Simulation summary

LDA gives scandium-doped AlN, hexagonal BN-like polymorph with planarity enforced, 12.5% cation-site doping (stress-free, Al$_{42}$Sc$_{6}$N$_{48}$ SQS supercell, one configuration) (remark: not checked against measurements) an energy relative to the wurtzite phase of 112.0 meV per formula unit.
LDA predicts that erbium-doped AlN, rocksalt phase, doping level 8.33% of cation sites (stress-free, Al$_{44}$Er$_{4}$N$_{48}$ SQS supercell, one configuration) (remark: the same calculation in r2SCAN+rVV10 missed its lab check) has an energy relative to the wurtzite phase of 223.6 meV per formula unit.
PBEsol predicts that vacancy-compensated layered hexagonal Al$_{0.67}$Sc$_{0.33}$N (buckling fixed at zero, 6.25 cation% Be, 2.08% of N sites vacant) (stress-free, Al$_{29}$Sc$_{16}$Be$_{3}$N$_{47}$ SQS supercell, one configuration) (remark: not checked against measurements) has an energy relative to the wurtzite phase of 56.8 meV per formula unit.
r²SCAN gives rs-AlN with 12.5 cation% Ca and 12.5 cation% Zr (stress-free, Al$_{36}$Ca$_{6}$Zr$_{6}$N$_{48}$ SQS supercell, one configuration) (remark: the same calculation in r2SCAN+rVV10 missed its lab check) an energy relative to the wurtzite phase of 296.5 meV per formula unit.
LDA gives layered hexagonal (held flat) AlN with Be on 4.17% of the cation sites and Hf on 4.17% of the cation sites (stress-free, one quasi-random Al44Be2Hf2N48 cell) (remark: not checked against measurements) an energy relative to the wurtzite phase of 163.5 meV per formula unit.
r²SCAN gives the rock-salt phase of AlN containing 12.5 at.% Be (cation basis) with a compensating N-site vacancy fraction of 4.17% (stress-free, Al$_{42}$Be$_{6}$N$_{46}$ SQS supercell, one configuration) (remark: the same calculation in r2SCAN+rVV10 missed its lab check) an energy relative to the wurtzite phase of 363.7 meV per formula unit.
HSE06 on r2SCAN+rVV10 geometries gives magnesium-doped ZnO, hexagonal BN-like polymorph with planarity enforced, 41.7% cation-site doping (stress-free, Zn$_{28}$Mg$_{20}$O$_{48}$ SQS supercell, one configuration) (remark: not checked against measurements) an energy relative to the wurtzite phase of 49.5 meV per formula unit.
r2SCAN+rVV10 predicts that the rock-salt phase of Al$_{0.75}$Sc$_{0.25}$N containing 18.8 at.% Zn (cation basis) with a compensating N-site vacancy fraction of 6.25% (stress-free, Al$_{27}$Sc$_{12}$Zn$_{9}$N$_{45}$ SQS supercell, one configuration) (remark: this method missed its lab check) has an energy relative to the wurtzite phase of 83.2 meV per formula unit.
PBEsol gives boron-doped Al$_{0.67}$Sc$_{0.33}$N, rocksalt phase, doping level 8.33% of cation sites (stress-free, Al$_{28}$Sc$_{16}$B$_{4}$N$_{48}$ SQS supercell, one configuration) (remark: the same calculation in r2SCAN+rVV10 missed its lab check) an energy relative to the wurtzite phase of 95.4 meV per formula unit.
r2SCAN+rVV10 gives rock salt Al0.75Sc0.25N with Lu on 8.33% of the cation sites (stress-free, one quasi-random Al32Sc12Lu4N48 cell) (remark: this method missed its lab check) an energy relative to the wurtzite phase of 154.8 meV per formula unit.
r2SCAN+rVV10 predicts that aluminum-doped Ga$_{0.75}$Sc$_{0.25}$N, rocksalt phase, doping level 8.33% of cation sites (stress-free, Ga$_{32}$Sc$_{12}$Al$_{4}$N$_{48}$ SQS supercell, one configuration) (remark: this method missed its lab check) has an energy relative to the wurtzite phase of 442.3 meV per formula unit.
r²SCAN predicts that boron-doped AlN, hexagonal BN-like polymorph with planarity enforced, 16.7% cation-site doping (stress-free, Al$_{40}$B$_{8}$N$_{48}$ SQS supercell, one configuration) (remark: not checked against measurements) has an energy relative to the wurtzite phase of 298.4 meV per formula unit.
LDA gives layered hexagonal (held flat) AlN with In on 8.33% of the cation sites (stress-free, one quasi-random Al44In4N48 cell) (remark: not checked against measurements) an energy relative to the wurtzite phase of 234.2 meV per formula unit.
r2SCAN+rVV10 gives zinc blende AlN co-doped with 4.17% Mg and 2.08% V on the cation sites (stress-free, Al$_{45}$Mg$_{2}$VN$_{48}$ SQS supercell, one configuration) (remark: not checked against measurements) an energy relative to the wurtzite phase of 59.6 meV per formula unit.
HSE06 on r2SCAN+rVV10 geometries predicts that dysprosium-doped GaN, hexagonal BN-like polymorph with planarity enforced, 8.33% cation-site doping (stress-free, Ga$_{44}$Dy$_{4}$N$_{48}$ SQS supercell, one configuration) (remark: not checked against measurements) has an energy relative to the wurtzite phase of 421.8 meV per formula unit.
LDA predicts that layered h-GaN (constrained flat) with 50% Sc on the cation sublattice and the dopants restricted to every other c-plane (no external stress, supercell composition Ga$_{24}$Sc$_{24}$N$_{48}$) (remark: not checked against measurements) has an energy relative to the wurtzite phase of 81.2 meV per formula unit.